Calculated properties

[rev-vdW-DF2 with HSE06 band edges] HfZrO4 (P-1, no. 2), substitutional rhenium on the zirconium site, ordered compound, μ_i set to the pure elements (remark: not checked against measurements): formation energy (E_F = E_g/2) = 7.33 eV, ground-state defect charge for E_F − E_V = E_g/2 = 1 e
[HSE] hexagonal La2O3 (P-3m1, no. 164), substitutional aluminum on the lanthanum site, Δμ_i = 0 for all elements, relative to the elemental phases (remark: a hybrid suits this metal reservoir poorly; not checked against measurements): formation energy (E_F = E_g/2) = 1.90 eV, ground-state defect charge for E_F − E_V = E_g/2 = 0.00 e, defect formation energy at the valence band maximum (q = +3) = -0.76 eV, defect formation energy at the valence band maximum (q = +2) = -0.26 eV, defect formation energy at the valence band maximum (q = 0) = 1.90 eV, defect formation energy at the valence band maximum (q = -1) = 6.71 eV
[r²SCAN+rVV10 with HSE06 band edges] stibnite Sb2S3 (Pnma, no. 62), substitutional phosphorus on the antimony site, at the 4c position, 6 × S at ⟨d⟩ = 2.84 Å, Δμ = 0 for every species exchanged, relative to its elemental phase (remark: a lower state may be missing; not checked against measurements): formation energy (E_F = E_g/2) = 0.65 eV, ground-state defect charge for E_F − E_V = E_g/2 = 0.00 e
[r²SCAN with HSE06 band edges] zinc-blende ZnS (F-43m), Ir on Zn's site, with the pure elements as reservoirs (remark: not checked against measurements): formation energy (E_F = E_g/2) = 3.64 eV, ground-state defect charge for E_F − E_V = E_g/2 = 0.00 e
[HSE] cubic MgZn3Se4 (P-43m, no. 215), substitutional sulfur on the selenium site, ordered compound, μ_i set to the pure elements (remark: not checked against measurements): formation energy (E_F = E_g/2) = -0.21 eV, ground-state defect charge for E_F − E_V = E_g/2 = 0.00 e, defect formation energy at the valence band maximum (q = 0) = -0.21 eV
[r²SCAN with HSE06 band edges] cubic Cu2O (Pn-3m, no. 224), substitutional scandium on the copper site, Δμ_i = 0 for all elements, relative to the elemental phases (remark: not checked against measurements): formation energy (E_F = E_g/2) = -3.18 eV, ground-state defect charge for E_F − E_V = E_g/2 = 2 e
[rev-vdW-DF2 with HSE06 band edges] hexagonal MoTe2, manganese in an interstitial position, Δμ_i = 0 for all elements, relative to the elemental phases (remark: a lower state may be missing; not checked against measurements): formation energy (E_F = E_g/2) = 0.80 eV, ground-state defect charge for E_F − E_V = E_g/2 = 0.00 e
[r²SCAN+rVV10 with HSE06 band edges] Al4Sb3As (P-43m), Pt on Al's site, an ordered alloy, with the pure elements as reservoirs (remark: not checked against measurements): formation energy (E_F = E_g/2) = 1.69 eV, ground-state defect charge for E_F − E_V = E_g/2 = 0.00 e
[rev-vdW-DF2 with HSE06 band edges] α-TeO2 (P41212), interstitial Pd, with the pure elements as reservoirs (remark: a lower state may be missing; not checked against measurements): formation energy (E_F = E_g/2) = 2.34 eV, ground-state defect charge for E_F − E_V = E_g/2 = 0.00 e
[r²SCAN with HSE06 band edges] cubic Dy2O3 (Ia-3, no. 206), substitutional copper on the dysprosium site, substitutional 8a site bonded to 6 O, mean bond length at the site 2.28 Å, atoms exchanged with the pure elemental phases (remark: the guest's 4f shell is frozen; not checked against measurements): formation energy (E_F = E_g/2) = 9.01 eV, ground-state defect charge for E_F − E_V = E_g/2 = -1 e
[rev-vdW-DF2 with HSE06 band edges] Ge4Se3S (P-1), Rh on Ge's site, an ordered alloy, on the 2i site with 1 S + 2 Se neighbours at a mean 2.53 Å, with the pure elements as reservoirs (remark: a lower state may be missing; not checked against measurements): formation energy (E_F = E_g/2) = 0.83 eV, ground-state defect charge for E_F − E_V = E_g/2 = -1 e
[rev-vdW-DF2 with HSE06 band edges] cubic InAl3P4 (P-43m, no. 215), substitutional zirconium on the aluminum site, ordered compound, μ_i set to the pure elements (remark: not checked against measurements): formation energy (E_F = E_g/2) = 0.77 eV, ground-state defect charge for E_F − E_V = E_g/2 = 1 e
[r²SCAN with HSE06 band edges] zinc blende AlP (F-43m, no. 216), substitutional rhenium on the aluminum site, Δμ_i = 0 for all elements, relative to the elemental phases (remark: not checked against measurements): formation energy (E_F = E_g/2) = 3.43 eV, ground-state defect charge for E_F − E_V = E_g/2 = 0.00 e
[r²SCAN+rVV10 with HSE06 band edges] orthorhombic GeAsSe (Pnna, no. 52), substitutional bismuth on the selenium site, Δμ_i = 0 for all elements, relative to the elemental phases (remark: not converged with the cell's size; not checked against measurements): formation energy (E_F = E_g/2) = 1.57 eV, ground-state defect charge for E_F − E_V = E_g/2 = 0.00 e
[r²SCAN with HSE06 band edges] rhombohedral YOF, argon in an interstitial position, Δμ_i = 0 for all elements, relative to the elemental phases (remark: a lower state may be missing; not checked against measurements): formation energy (E_F = E_g/2) = 4.66 eV, ground-state defect charge for E_F − E_V = E_g/2 = 0.00 e
[r²SCAN+rVV10 with HSE06 band edges] monoclinic BiSbTe3 (P2/m, no. 10), substitutional arsenic on the tellurium site, ordered alloy, 2n site with mixed 1 Sb / 2 Bi coordination, mean distance 3.04 Å, atoms exchanged with the pure elemental phases (remark: an unsure finite-size correction; not checked against measurements): formation energy (E_F = E_g/2) = 0.57 eV, ground-state defect charge for E_F − E_V = E_g/2 = -1 e
[rev-vdW-DF2 with HSE06 band edges] orthorhombic Sb2Se3 (Pnma), interstitial As, with the pure elements as reservoirs (remark: a lower state may be missing; not checked against measurements): formation energy (E_F = E_g/2) = 1.09 eV, ground-state defect charge for E_F − E_V = E_g/2 = 3 e
[rev-vdW-DF2 with HSE06 band edges] galena (PbS) (Fm-3m, no. 225), palladium in an interstitial position, Δμ_i = 0 for all elements, relative to the elemental phases (remark: a lower state may be missing; not checked against measurements): formation energy (E_F = E_g/2) = 1.08 eV, ground-state defect charge for E_F − E_V = E_g/2 = 0.00 e
[rev-vdW-DF2 with HSE06 band edges] CuAu-ordered GaAlAs2 (P-4m2, no. 115), substitutional cobalt on the gallium site, ordered compound, μ_i set to the pure elements (remark: not checked against measurements): formation energy (E_F = E_g/2) = 1.68 eV, ground-state defect charge for E_F − E_V = E_g/2 = -1 e
[rev-vdW-DF2 with HSE06 band edges] rhombohedral Bi2Se3, hydrogen in an interstitial position, Δμ_i = 0 for all elements, relative to the elemental phases (remark: a lower state may be missing; not checked against measurements): formation energy (E_F = E_g/2) = 0.43 eV, ground-state defect charge for E_F − E_V = E_g/2 = 1 e
[HSE] triclinic Ge4SeS3 (P-1, no. 2), gold in an interstitial position, ordered compound, μ_i set to the pure elements (remark: a lower state may be missing; not checked against measurements): formation energy (E_F = E_g/2) = 1.36 eV, ground-state defect charge for E_F − E_V = E_g/2 = 1 e, defect formation energy at the valence band maximum (q = +1) = 0.55 eV, defect formation energy at the valence band maximum (q = -1) = 2.74 eV
[HSE] zinc blende InSb, substitutional bismuth on the indium site, Δμ_i = 0 for all elements, relative to the elemental phases (remark: an unsure finite-size correction; a lower state may be missing; not checked against measurements): formation energy (E_F = E_g/2) = 1.37 eV, ground-state defect charge for E_F − E_V = E_g/2 = 1 e, defect formation energy at the valence band maximum (q = +1) = 1.19 eV
[HSE] cubic ZnTe (F-43m, no. 216), substitutional potassium on the zinc site, Δμ_i = 0 for all elements, relative to the elemental phases (remark: not checked against measurements): formation energy (E_F = E_g/2) = 1.14 eV, ground-state defect charge for E_F − E_V = E_g/2 = -1 e, defect formation energy at the valence band maximum (q = 0) = 1.85 eV, defect formation energy at the valence band maximum (q = -1) = 2.30 eV
[HSE] ferroelectric LiTaO3 (R3c), interstitial Ag, with the pure elements as reservoirs (remark: a lower state may be missing; the guest may have taken a host atom's site; not checked against measurements): formation energy (E_F = E_g/2) = 2.10 eV, ground-state defect charge for E_F − E_V = E_g/2 = 1 e, defect formation energy at the valence band maximum (q = +4) = -4.48 eV, defect formation energy at the valence band maximum (q = +3) = -3.64 eV, defect formation energy at the valence band maximum (q = +2) = -2.21 eV, defect formation energy at the valence band maximum (q = +1) = -0.61 eV